Simulation summary

Q: What does PBEsol on r²SCAN geometries give for Au in solid solution in cubic zirconium carbide [Fm-3m] (chemical potentials bounded by the elemental phases or spontaneous vacancy formation, competing compounds not considered) (remark: the same calculation in r2SCAN missed its lab check)?
A: The equilibrium activation energy of diffusion by C vacancies, from its most stable site (Zr-rich) is 3.22 eV and the equilibrium activation energy of diffusion by C vacancies, from its most stable site (C-rich) is 4.19 eV.